- amorphous phase of InGaZnO4 (3 K/ps quench), Zn atom (neighbours O at 1.93, 1.98 and 1.99 Å; nearest metal Ga at 2.99 Å; 2.12 Å from the defect) at an O vacancy (charge +1; the missing O was bonded to 1 In, 1 Ga and 2 Zn; nearest metals Ga at 1.8 Å, Zn at 2.1 Å, Zn at 2.5 Å, In at 2.6 Å and Ga at 3.5 Å): HSE06 on r²SCAN geometries (remark: a learned potential made the glass; it may ionize in a larger cell; this form is never the stable one in HSE06) integrated s spin density within the atom's PAW sphere 0.040 electrons, n_p↑ − n_p↓ within the atomic PAW sphere 0.039 electrons, d component of the site-projected spin magnetisation (PAW sphere) 0.008 electrons